First-principles data

According to PBEsol, Ba₂HfMoO₆ (barium hafnium molybdenum oxide) in Fm3̄m has a bulk modulus K of 184 GPa.